HSE06 with independent particles run on chalcopyrite silver aluminium selenide, wavelength: 589 finished: optical absorption coefficient at 589 nm (HSE06 bands) = 0 per μm, ε_∞ (HSE06-IPA) = 5.66
HSE06 with independent particles run on scheelite gadolinium vanadate, wavelength: 589 finished: optical absorption coefficient at 589 nm (HSE06 bands) = 0 per μm, ε_∞ (HSE06-IPA) = 4.53, HSE06 Abbe number = 26.3
HSE06 with independent particles run on Ba4H6O (P6_3mc), wavelength: 589 finished: optical absorption coefficient at 589 nm (HSE06 bands) = 0 per μm, ε_∞ (HSE06-IPA) = 3.45, HSE06 Abbe number = 18.7